formula	case	method	remark	¹⁷O NMR quadrupolar coupling parameter C_Q [MHz]	EFG tensor asymmetry
a-InGaZnO4 obtained at a quenching rate of 3 K ps⁻¹	O atom (bonded to 2 Ga and 2 Zn at 1.87 to 2.11 Å), quenched sample no. 1, free of defects	r²SCAN	such values missed their lab check; a learned potential made the glass	4.86	0.53